DFT results

Within DFT-r2SCAN, KCu2Se2 (I4/mmm) is found to have a mass per unit volume of 5.02 g cm⁻³, an energy relative to the most stable decomposition products of -23 meV per atom, a cohesive energy per atom of 3.39 eV per atom and a DOS(EF) of 0.52 per eV per atom.

TiH2Se3 (P2_1) was studied in r2SCAN+D4, where its average volume per atom equals 22.4 Å3/atom.

Na6MgO4 (P6_3mc) was studied in GW (G0W0 from r2SCAN), where its calculated bandgap energy equals 5.03 eV.

Ba2Au2Al6Si3 (I4mm) was studied in PBEsol, quasi-harmonic to first order, where its mean linear CTE (300–1000 K, PBEsol) equals 14.5 ×10⁻⁶ K⁻¹, its average linear thermal expansion coefficient at 300 K (PBEsol) equals 13.6 ×10⁻⁶ K⁻¹, its Grüneisen γ (PBEsol, 300 K) equals 1.63 and its thermal pressure coefficient αK_T at 300 K (PBEsol) equals 3.09 MPa/K.

double perovskite Sr2DyNbO6 was studied in DFT-r2SCAN, where its electronic contribution to the dielectric constant equals 4.25, its lowest zone-center optical phonon frequency equals 85 cm⁻¹, its highest optical phonon frequency for q → 0 including the nonanalytic term equals 785 cm⁻¹ and its average polar-mode frequency ⟨ω⟩ equals 159 cm⁻¹.

cubic SrTiO3 (Pm-3m) was studied in DFT-r2SCAN, where its calculated Kane energy at the minimum direct band gap equals 1.00 eV.

Cs3Pb2Br2Cl5 (I4/mmm) was studied in r2SCAN+rVV10, where its enthalpy of formation equals -1.81 eV per atom.

Y4SiCl6 (Pbam) was studied in r2SCAN+rVV10, where its enthalpy of formation equals -2.19 eV per atom.

Within DFT-r2SCAN, Sr3Al2Ge4 (C2/m) is found to have an enthalpy of formation of -0.59 eV per atom.

Ba2PCl (R-3m) was studied in DFT-r2SCAN, where its electronic contribution to the dielectric constant from r2SCAN equals 5.12.

Within DFT (LDA), Cs2LiAlCl6 (Fm-3m) is found to have a 58.4 nm reflectivity calculated with time-dependent DFT of 13.0 %, a 30.4 nm reflectivity calculated with time-dependent DFT of 0.38 %, a TDDFT absorption depth at 58.4 nm of 10.3 nm, a TDDFT absorption depth at 30.4 nm of 180.8 nm and an absorption length ratio L_abs(30.4 nm)/L_abs(58.4 nm) of 17.6.

Within PBEsol, with the gap widened to HSE06's, NaBeN (P-6m2) (carriers: holes) is found to have an ε∞ (scissor-corrected to the HSE06 gap) of 4.2 and a total (electronic + ionic) dielectric constant with the gap shifted to that of HSE06 of 8.7.

HfBBr (R3m) was studied in r2SCAN+rVV10, where its mass per unit volume equals 9.06 g cm⁻³, its energy relative to the most stable decomposition products equals 114 meV per atom, its cohesive energy per atom equals 6.01 eV per atom and its DOS(EF) equals 0.19 per eV per atom.

Within DFT-r2SCAN, PtSe (R-3) is found to have a net magnetic moment μ of 0.00 μB/atom.

TiPtSb (F-43m) was studied in DFT-r2SCAN, where its mass per unit volume equals 9.98 g cm⁻³ and its cohesive energy per atom equals 5.02 eV per atom.

Within r2SCAN+rVV10, Y3Se4 (Pm-3m) is found to have an average volume per atom of 26.4 Å3/atom.